Simulation summary

r2SCAN predicts that Fe3GaGe2 (P6/mmm, no. 191) (element: Ga) has a principal EFG component Vzz at Ga of 22.16 10²¹ V/m², an EFG asymmetry parameter η at Ga of 0.00, a Ga-69 QCC of 91.63 MHz and a NQR frequency ν_NQR of gallium-69 of 45.82 MHz.